Computed values

[PET-OMat-S (machine-learned potential)] Sr2Mg2ZnGa3Si4 (Cm, no. 8) (remark: without LO-TO splitting): highest-frequency Γ mode without LO–TO splitting = 260 cm^-1
[PBEsol] Y5NiS4 (I4/m) (remark: without LO-TO splitting): highest-frequency Γ mode without LO–TO splitting = 287 cm^-1
[PET-OMAD-S (machine-learned potential)] Tl2SbBi (P-4m2) (remark: without LO-TO splitting): highest-frequency Γ mode without LO–TO splitting = 137 cm^-1
[PBEsol] Mg6TiO8 (Fm-3m, no. 225) (remark: without LO-TO splitting): highest-frequency Γ mode without LO–TO splitting = 650 cm^-1
[PBEsol] Ti2MoNi (P4/mmm, no. 123) (remark: without LO-TO splitting): highest-frequency Γ mode without LO–TO splitting = 309 cm^-1
[SevenNet-l3i5 (machine-learned potential)] GaIn5As3Sb3 (Pmm2, no. 25) (remark: without LO-TO splitting): highest-frequency Γ mode without LO–TO splitting = 201 cm^-1
[MACE-MPA-0 (machine-learned potential)] LuAuAg (I4mm, no. 107) (remark: without LO-TO splitting): highest-frequency Γ mode without LO–TO splitting = 137 cm^-1
[SevenNet-l3i5 (machine-learned potential)] cubic tungsten monocarbide (remark: without LO-TO splitting): highest-frequency Γ mode without LO–TO splitting = 148 cm^-1
[SevenNet-0 (machine-learned potential)] HoSb2O4Cl (P4/mmm) (remark: without LO-TO splitting): highest-frequency Γ mode without LO–TO splitting = 537 cm^-1
[SevenNet-0 (machine-learned potential)] Cs6H2ClF3 (Cm, no. 8) (remark: without LO-TO splitting): highest-frequency Γ mode without LO–TO splitting = 590 cm^-1
[SevenNet-l3i5 (machine-learned potential)] Ti7Nb6 (R-3m, no. 166) (remark: without LO-TO splitting): highest-frequency Γ mode without LO–TO splitting = 241 cm^-1
[PET-OMat-S (machine-learned potential)] Pb3Cd5S8 (P3m1, no. 156) (remark: without LO-TO splitting): highest-frequency Γ mode without LO–TO splitting = 274 cm^-1
[MACE-MPA-0 (machine-learned potential)] MoTlF6 (Fm-3m, no. 225) (remark: without LO-TO splitting): highest-frequency Γ mode without LO–TO splitting = 658 cm^-1
[PBEsol] Hf2ZrCo4Ge2Si2 (Immm, no. 71) (remark: without LO-TO splitting): highest-frequency Γ mode without LO–TO splitting = 429 cm^-1
[GFN1-xTB (tight binding)] Pd7In (I4/mmm) (remark: without LO-TO splitting): highest-frequency Γ mode without LO–TO splitting = 185 cm^-1
[PET-OMat-S (machine-learned potential)] Na2MgSnCl6 (R3, no. 146) (remark: without LO-TO splitting): highest-frequency Γ mode without LO–TO splitting = 241 cm^-1